We ran DFT-PBEsol on Ag2PbSe3 in Cmc21 and found that its DOS near E_F (about ±0.4 eV) is 0.495 states/eV per atom.